Simulation summary

Q: What does r2SCAN0+D4 give for a neutral cadmium vacancy (site 1 of 2) in trigonal MgCdZnO3 in P3m1, #156 (36-atom cell)?
A: The calculated gap between filled and empty levels is 1.241 eV, the net spin moment of the cell is 2 μB and the largest spin moment on one atom is 0.606 μB.